DFT results

compound; symmetry; method; remark; hole conductivity effective mass (directional harmonic mean) [mₑ]
monoclinic Ca4Mg2As2BiSb; #8; AK13; -; 0.613
Sr2BiSbO6; R3; HSE06 hybrid DFT; doubtful; 5.976